Calculations on a neutral Ag vacancy (site 2 of 3) in Sn3ZnAg4Sr2 in P-4m2, #115 (30-atom cell) with DFT (r2SCAN) yield an average outward displacement of the defect's nearest neighbors of -0.226 Å and a maximum atomic displacement in the host lattice of 0.244 Å.
Calculations on a neutral Cu vacancy in GaCu2Au6 in C2/m, #12 (36-atom cell) with DFT (r2SCAN) yield an average outward displacement of the defect's nearest neighbors of -0.026 Å and a maximum atomic displacement in the host lattice of 0.118 Å.
Calculations on a neutral S-on-Se antisite (site 2 of 3) in Zn7SSe6 in Imm2 (28-atom cell) with DFT (r2SCAN) yield an average outward displacement of the defect's nearest neighbors of -0.087 Å and a maximum atomic displacement in the host lattice of 0.096 Å.
With DFT (r2SCAN), we obtain for a neutral Si-on-Mn antisite (next to 10 Mn and 2 Si) in Mn5Si in P-62m (36-atom cell) an average outward displacement of the defect's nearest neighbors of 0.019 Å and a maximum atomic displacement in the host lattice of 0.117 Å.
Calculations on a neutral Si vacancy (8-fold site) in Nb5Si4 in P6_3/mcm, #193 (36-atom cell) with DFT (r2SCAN) yield an average outward displacement of the defect's nearest neighbors of -0.070 Å and a maximum atomic displacement in the host lattice of 0.088 Å.
With r2SCAN+D3(BJ), we obtain for a neutral S vacancy (site 3 of 5) in Ti2ZrHf2S10 in P-3m1, #164 (45-atom cell) an average outward displacement of the defect's nearest neighbors of 0.275 Å and a maximum atomic displacement in the host lattice of 0.299 Å.
With DFT (r2SCAN), we obtain for neutral antisite Pt on the Al sublattice (11-fold site) in Al3Pt2 in P-3m1, #164 (45-atom cell) an average outward displacement of the defect's nearest neighbors of -0.003 Å and a maximum atomic displacement in the host lattice of 0.240 Å.
Calculations on neutral antisite In on the Ti sublattice in In2Ti4Hf2C in I4/mmm, #139 (36-atom cell) with DFT (r2SCAN) yield an average outward displacement of the defect's nearest neighbors of 0.033 Å and a maximum atomic displacement in the host lattice of 0.072 Å.
With DFT (r2SCAN), we obtain for a neutral Ni vacancy (next to 4 Cu and 8 Ni) in CuNi3 in C2/m, #12 (36-atom cell) an average outward displacement of the defect's nearest neighbors of -0.025 Å and a maximum atomic displacement in the host lattice of 0.047 Å.
Calculations on a neutral P vacancy (next to 2 Ga and 2 In) in In6Ga2P3As5 in P1 (32-atom cell) with DFT (r2SCAN) yield an average outward displacement of the defect's nearest neighbors of -0.140 Å and a maximum atomic displacement in the host lattice of 0.696 Å.
With hybrid DFT (HSE06), we obtain for a neutral O vacancy (site 1 of 4) in MgO8Cl2 in P2_1/c, #14 (44-atom cell) an average outward displacement of the defect's nearest neighbors of 0.048 Å and a maximum atomic displacement in the host lattice of 0.330 Å.
With DFT (PBEsol), we obtain for a neutral C vacancy in Cs2MgFeC6N6 in Fm-3m (32-atom cell) an average outward displacement of the defect's nearest neighbors of -1.022 Å and a maximum atomic displacement in the host lattice of 1.022 Å.
Calculations on neutral antisite Al on the As sublattice (next to 6 In) in AlIn2As3 in P-3m1, #164 (24-atom cell) with DFT (PBEsol) yield an average outward displacement of the defect's nearest neighbors of 0.078 Å and a maximum atomic displacement in the host lattice of 0.108 Å.
Calculations on neutral antisite Hf on the Zn sublattice in ZnIr3Hf4 in I4/mmm, #139 (32-atom cell) with DFT (r2SCAN) yield an average outward displacement of the defect's nearest neighbors of 0.045 Å and a maximum atomic displacement in the host lattice of 0.216 Å.
With DFT (r2SCAN), we obtain for a neutral W vacancy in AlMoWTi in F-43m, #216 (32-atom cell) an average outward displacement of the defect's nearest neighbors of -0.035 Å and a maximum atomic displacement in the host lattice of 0.134 Å.
Calculations on a neutral As vacancy (next to 3 Al and 1 Ga) in GaAl2As3 in Cmc21 (72-atom cell) with DFT (r2SCAN) yield an average outward displacement of the defect's nearest neighbors of -0.178 Å and a maximum atomic displacement in the host lattice of 0.568 Å.
Calculations on a neutral Zr vacancy (site 3 of 4) in Zr4Sr4O11 in P1, #1 (38-atom cell) with hybrid DFT (HSE06) yield an average outward displacement of the defect's nearest neighbors of 0.524 Å and a maximum atomic displacement in the host lattice of 2.751 Å.
With DFT (r2SCAN), we obtain for a neutral Al vacancy (4-fold site) in Al2InB3N6 in Cm, #8 (36-atom cell) an average outward displacement of the defect's nearest neighbors of 0.144 Å and a maximum atomic displacement in the host lattice of 0.692 Å.
With DFT (r2SCAN), we obtain for a neutral La vacancy in GaZn3La2Ge4 in P-4m2, #115 (30-atom cell) an average outward displacement of the defect's nearest neighbors of -0.038 Å and a maximum atomic displacement in the host lattice of 0.165 Å.
With DFT (PBEsol), we obtain for a neutral Se vacancy (next to 1 Ga, 2 Mn and 1 V) in VGaMn3Se8 in R3m, #160 (26-atom cell) (remark: doubtful) an average outward displacement of the defect's nearest neighbors of -0.110 Å and a maximum atomic displacement in the host lattice of 0.719 Å.
With DFT (r2SCAN), we obtain for a neutral S vacancy in Pb6S2SeTe3 in C2/m, #12 (36-atom cell) an average outward displacement of the defect's nearest neighbors of -0.018 Å and a maximum atomic displacement in the host lattice of 0.252 Å.
With DFT (r2SCAN), we obtain for a neutral Sr vacancy in Ga5Zn3Sr2 in P-4m2, #115 (30-atom cell) an average outward displacement of the defect's nearest neighbors of -0.025 Å and a maximum atomic displacement in the host lattice of 0.075 Å.
With hybrid DFT (HSE06), we obtain for a neutral Te vacancy (site 3 of 8) in ZnCd7Te8 in P3m1, #156 (48-atom cell) an average outward displacement of the defect's nearest neighbors of -0.492 Å and a maximum atomic displacement in the host lattice of 0.995 Å.
Calculations on a neutral Ti vacancy in TiTa2O6 in P4_2/mnm, #136 (36-atom cell) with DFT (r2SCAN) yield an average outward displacement of the defect's nearest neighbors of 0.111 Å and a maximum atomic displacement in the host lattice of 0.143 Å.